Calculated properties

The reaction Ru(EtCp)2 → C14H17Ru* + H* (by C-H scission; Ru(EtCp)2 = bis(ethylcyclopentadienyl)ruthenium) at a full inhibitor layer of isopropanol (bound by iPrOH → C3H7O* + ½ H2; 3.8 per nm²), less one molecule per cell, on clean Ru(0001) (1.57 nm² surface unit cell) was studied in r2SCAN+rVV10 (remark: the inhibitors move aside, over an unknown barrier), where its reacting C-H distance at the transition state equals 1.41 angstrom, its reacting H-Ru distance at the transition state equals 1.67 angstrom and its reacting C-Ru distance at the transition state equals 2.11 angstrom.